{"compound": "amorphous Zr50Hf38La12 oxide", "method": "r²SCAN", "remark": "a learned potential made the glass", "εs": 20.9}
{"compound": "amorphous Ti–Pb–O (23.4 at.% Ti, 14.9 at.% Pb and 61.7 at.% O)", "method": "r²SCAN", "remark": "a learned potential made the glass", "εs": 27.7}
{"compound": "amorphous Hf64Mg30La6 oxide", "method": "r²SCAN", "remark": "a learned potential made the glass", "εs": 18.3}
{"compound": "amorphous Al–Zr–Hf–Y–O–N (23.7 at.% Al, 10.5 at.% Zr, 4 at.% Hf, 2 at.% Y, 44.2 at.% O and 15.5 at.% N)", "method": "r²SCAN", "remark": "a learned potential made the glass", "εs": 14.7}
{"compound": "amorphous Si60B21Al19 oxide", "method": "r²SCAN", "remark": "a learned potential made the glass", "εs": 4.36}
{"compound": "amorphous Al61Sc39 oxide", "method": "r²SCAN", "remark": "a learned potential made the glass", "εs": 12.5}
{"compound": "amorphous Zn–In–Si–Mg–O (20.2 at.% Zn, 11.4 at.% In, 6.6 at.% Si, 5.7 at.% Mg and 56.1 at.% O)", "method": "r²SCAN", "remark": "a learned potential made the glass", "εs": 13.2}
{"compound": "amorphous Zr–Hf–O (26.7 at.% Zr, 6.7 at.% Hf and 66.7 at.% O)", "method": "r²SCAN", "remark": "a learned potential made the glass", "εs": 22.8}